Computed values

Sc2CuO4 (P4/ncc) / r2SCAN+D3(BJ)-ATM (remark: not the ground state; doubtful: it includes the strain energy of another functional's geometry) / energy of formation: -2.9 eV per atom
Ag2Au3Sn (P1) / PBEsol / energy of formation: -0.1 eV per atom
ZrAuLi (I4mm) / HSE06 (remark: doubtful: it includes the strain energy of another functional's geometry) / energy of formation: -0.3 eV per atom
La2InGe (Fm-3m) / WC (remark: doubtful: it includes the strain energy of another functional's geometry) / energy of formation: -0.5 eV per atom
MgIn2SnAs4 (I-42m) / SCAN (remark: doubtful: it includes the strain energy of another functional's geometry) / energy of formation: -0.4 eV per atom
Ca2OS (R-3m) / LAK / energy of formation: -2.7 eV per atom
TiAlN2 (I4_1/amd) / r2SCAN+rVV10 / energy of formation: -1.6 eV per atom
B2Al2N3As (Pmm2) / HSE06 / energy of formation: -0.5 eV per atom
SnPbSi4C2Ge4 (Cm) / LDA / energy of formation: 0.3 eV per atom
Hf2V3Pt (R-3m) / MACE-MPA-0 (machine-learned potential) / energy of formation: -0.4 eV per atom
Ag3Si (Pmm2) / r2SCAN / energy of formation: 0.2 eV per atom
TiWCN (I4_1md) / vdW-DF2 / energy of formation: -0.6 eV per atom